La2N4P (Pnma) by HSE06 -> magnitude of the largest N magnetic moment within atomic spheres 0.30 μB
Au7Ga intermetallic (Fm-3m) by r2SCAN -> optical absorption per unit volume of a small spherical particle in water between 400 and 700 nm 25 μm²/μm³, optical absorption per unit volume of a small spherical particle in water between 700 and 1350 nm 2.7 μm²/μm³
Ti2TaGe6 (titanium tantalum germanide) (C222) by r2SCAN -> computed band gap with SOC 0.00 eV
In2SnTe2 (indium tin telluride) (C2/m) by r²SCAN+rVV10 -> Te 5s orbital occupancy per atom 1.8, occupied Te 5s band center relative to the Fermi level -11.49 eV, Te 5p orbital occupancy per atom 4.3, occupied Te 5p band center relative to the Fermi level -3.01 eV